At the r2SCAN level, zinc titanium nitride (I4̄2d, no. 122) ((001)-plane biaxial strain: +1.5%) shows an energy relative to the unstrained cell of 2.735 meV/atom and a mean in-plane stress, positive in tension of 2.493 GPa.